Computed values

According to r2SCAN+rVV10, a parallel-plate capacitor of wurtzite-type Al0.67Sc0.33N(0001) with both Mo(110) plates grounded (8 cation planes thick, ordered alloy with zigzag chains of the rarer cation, bcc Mo strained to fit the film, single domain, with Ga in place of all the outermost cations at its top interface, polarized away from the top interface, at the interface that the polarization points toward) (remark: not checked against measurements; an interface reacted) has an areal density of contacts from the film's N to the electrode's Mo of 1.2 per nm², a shortest length of contacts from the film's N to the electrode's Mo of 2.61 Å, a mean length of contacts from the film's N to the electrode's Mo of 2.61 Å, an areal density of contacts from the film's Al to the electrode's Mo of 19.3 per nm², a shortest length of contacts from the film's Al to the electrode's Mo of 2.74 Å and a mean length of contacts from the film's Al to the electrode's Mo of 3.00 Å.